Simulation summary

tantalum disilicide in P6222, freestanding [10-10]-oriented nanowire, 0.82 nm in diameter,, 30 atoms per repeat, as Ta10Si20, 300 K, current along the wire by RPBE on rescaled r2SCAN geometries (remark: not checked against measurements) → ballistic Landauer conductance at μ − EF = -0.2 eV 3.06 G₀, ballistic Landauer conductance at μ − EF = -0.1 eV 3.25 G₀, ballistic Landauer conductance at μ − EF = +0.1 eV 2.94 G₀, ballistic Landauer conductance at μ − EF = +0.2 eV 3.30 G₀
hafnium disilicide in Cmcm, freestanding [100]-oriented nanowire, 0.92 nm in diameter,, 15 atoms per repeat, as Hf5Si10, 300 K, current along the wire by PBEsol on rescaled r2SCAN geometries (remark: not checked against measurements; partly reconstructed from the ideal cut; its moments gain little, and may vanish with more k-points) → ballistic Landauer conductance at μ − EF = -0.2 eV 4.48 G₀, ballistic Landauer conductance at μ − EF = -0.1 eV 2.85 G₀, ballistic Landauer conductance at μ − EF = +0.1 eV 3.03 G₀, ballistic Landauer conductance at μ − EF = +0.2 eV 2.75 G₀